We ran GGA-PBEsol on monoclinic NiV₂S₄ (C2/m) and found that its volume is 14.0 Å3/atom.

When a neutral Y vacancy in tetragonal Y₂IrGa (P4/mmm) (cell size N_atoms = 32) is calculated with r²SCAN, the average DOS within approximately ±0.4 eV of the Fermi level is 0.534 states/eV per atom.

We ran LDA on the (110) tetragonal RbAuC₂ surface (P4/mmm) (slab thickness = 12.6 Å) and found that its calculated band-gap energy is 2.23 eV.

We ran MACE-MPA-0 (machine-learned potential) on Ca4IrRh2PtSi4 (Pm) and found that its formation enthalpy is -0.83 eV atom⁻¹.

When hexagonal Sc₄SnBiN₂ (P6̄m2) is calculated with r2SCAN+D3(BJ), the volume is 17.0 Å3/atom.

We ran GGA-PBEsol on triclinic Mg₂Al₃GaS₄Se₄ (P1) and found that its static dielectric constant is 8.1.

When the (110) tetragonal TaCu₂Al surface (P4/mmm) (slab thickness = 10.1 Å) is calculated with LDA, the workfunction is 4.61 eV.

We ran HSE on a neutral O interstitial in trigonal IrAgCu₂Al₄ (P3m1) (32 atoms per supercell, pure elements as reference) (remark: doubtful: it includes the strain energy of another functional's geometry) and found that its formation energy is -2.17 eV.

We ran MACE-MPA-0 (machine-learned potential) on the (010) orthorhombic W₂NiB₂ surface (Immm) (slab thickness = 9.1 Å) and found that its E_surf is 3.44 J m-2.

We ran r²SCAN on the (100) tetragonal BaCuPS₄ surface (I4̄) (slab thickness = 6.8 Å) and found that its E_surf is 0.18 J m-2.

We ran LDA on a neutral Ru vacancy in tetragonal MgSc₂Ru₄Al (P4/mmm) (cell size N_atoms = 32) and found that its average DOS within approximately ±0.4 eV of the Fermi level is 1.002 states/eV per atom.

When Se replacing I (site 2 of 2) in orthorhombic InSnI₃ (Cmcm) (1 out of 18) is calculated with HSE, the substitution energy is 0.81 eV.

When CaPd2In7 (I4/mmm) is calculated with r²SCAN, the average DOS within approximately ±0.4 eV of the Fermi level is 0.346 states/eV per atom.

When an ultrathin sheet of trigonal BeTlSbCl₆ (P3) (2 monolayers) is calculated with r²SCAN, the me* is 6.70 m_e.

We ran GGA-PBEsol on tetragonal AgBSe₂ (I4̄2d) and found that its me* is 0.37 m_e.

When the (001) tetragonal Ti₅Se₄ surface (I4/m) (slab thickness = 5.1 Å) is calculated with r2SCAN+SOC, the workfunction is 3.66 eV.